We ran GGA-PBEsol on HfZrCN (Pmm2) and found that its resistivity at 300 K is 31.6 μΩ cm.
In experiments on ZrSi2 (Cmcm), the resistivity is 35 μΩ cm. We ran GGA-PBEsol on orthorhombic zirconium disilicide (Cmmm) and found that its resistivity at 300 K is 24.3 μΩ cm.
When hexagonal TiMoCAs (P-6m2) is calculated with r²SCAN, the resistivity at 300 K is 59.4 μΩ cm.
When tetragonal HfPdIn2 (P4/mmm) is calculated with GGA-PBEsol, the resistivity at 300 K is 14.0 μΩ cm.
We ran r²SCAN on hexagonal Ni3In2Sn (P6/mmm) and found that its resistivity at 300 K is 9.2 μΩ cm.
We ran GGA-PBEsol on tetragonal ZrTaNb (I4mm) and found that its resistivity at 300 K is 44.7 μΩ cm.
When tetragonal ZrNiGe (P4/nmm) is calculated with r²SCAN, the resistivity at 300 K is 38.8 μΩ cm.
We ran r²SCAN on TaWMo2As4 (Amm2) and found that its resistivity at 300 K is 25.0 μΩ cm.